Computed values

Al-site In near the a-Al2O3/a-InGa3Zn2O8 interface, 0.9 Å into the amorphous Al2O3 from interface 1, at a site bonded to 6 O; DFT (r2SCAN) (remark: one site in one model; shallow levels aren't counted); stable charge state q for any EF in the a-InGa3Zn2O8 gap: 0.00 e